Calculated properties

Compound; Space group; Case; Functional; Remark; Defect formation energy [eV]
AuAg2In; P4/mmm, No. 123; neutral Ne interstitial defect (Ne_i), vs. pure elements, 32 atoms/cell; r2SCAN+D3(BJ); doubtful: it includes the strain energy of another functional's geometry; 3.43
NbMo3S7Se; Cm, No. 8; neutral Mo-site vacancy (V_Mo) (next to 6 S), vs. pure elements, 24 atoms/cell; HSE06+D3(BJ); doubtful: it includes the strain energy of another functional's geometry; 5.47
Sc2Ag2SnS6; C2/m, No. 12; neutral Ag on the Sc site (Ag_Sc), vs. pure elements, 33 atoms/cell; LDA; doubtful: it includes the strain energy of another functional's geometry; 5.39
Cd2HgS3; Cm, No. 8; neutral Cd-site vacancy (V_Cd) (site 2 of 4), vs. pure elements, 36 atoms/cell; GGA-PBEsol; -; 3.71
In4Al3P2As5; Cm, No. 8; neutral Al-site vacancy (V_Al) (next to 1 As and 3 P), vs. pure elements, 56 atoms/cell; r2SCAN+SOC; doubtful: it includes the strain energy of another functional's geometry; 4.05
Mg2Pt3Ga2; R-3m, No. 166; neutral Ga interstitial (Ga_i), vs. pure elements, 28 atoms/cell; r2SCAN+rVV10+SOC; doubtful: it includes the strain energy of another functional's geometry; 0.87
Rh2Al3; P-3m1, No. 164; neutral Rh interstitial (Rh_i), in the aluminum-rich limit, using a cell of 30 atoms; HSE06; doubtful: it includes the strain energy of another functional's geometry; -1.28
K3TiTa2O9; P-3m1; neutral O interstitial, 30-atom cell, from the pure elements; GGA-PBEsol; -; 1.11
BeZnTe2; P3m1, No. 156; neutral Te interstitial (Te_i), vs. pure elements, 36 atoms/cell; LDA; doubtful: it includes the strain energy of another functional's geometry; 2.10
SnGe3Si; Cm, No. 8; neutral Ge on the Si site (Ge_Si) (site 2 of 2), vs. pure elements, 30 atoms/cell; GGA-PBEsol; doubtful: it relaxed to a cell whose proportions differ from the given one's by over 8%; -0.12
NaSr4B3N6; Im-3m, No. 229; neutral N-site vacancy (V_N), vs. pure elements, 28 atoms/cell; GGA-PBEsol; -; 3.89
LaIr2Ga2; P4/nmm, No. 129; neutral Ir on the La site (Ir_La), vs. pure elements, 30 atoms/cell; r²SCAN; -; 5.57
LiVF6; C2/m, No. 12; neutral He interstitial defect (He_i), vs. pure elements, 32 atoms/cell; GGA-PBEsol; -; 0.11
Pb2CdSeTe2; P-3m1, No. 164; neutral Cd on the Pb site (Cd_Pb), vs. pure elements, 24 atoms/cell; r2SCAN+rVV10+SOC; doubtful: it includes the strain energy of another functional's geometry; 0.13
Sr2CaSbBr3; P4/mmm, No. 123; neutral Ca on the Sr site (Ca_Sr), vs. pure elements, 28 atoms/cell; MACE-MPA-0 (machine-learned potential); -; 0.14
tetragonal GeP; I4mm; neutral Ge vacancy, 32-atom cell, Ge-rich; optB88-vdW; doubtful: it includes the strain energy of another functional's geometry; 1.16